{"formula": "perovskite SrTiO3 with 2 La for Sr and 2 Sc for Ti in 8 formula units", "case": "one quasi-random cell, stress-free, space group Cc", "xc": "r2SCAN+rVV10", "remark": "not checked against measurements", "mean bond length of Sc [Å]": 2.059, "shortest bond of Sc [Å]": 2.008, "effective coordination number of Sc": 5.9, "largest displacement of Sc from its ideal site [Å]": 0.07, "largest displacement of O from its ideal site [Å]": 0.40}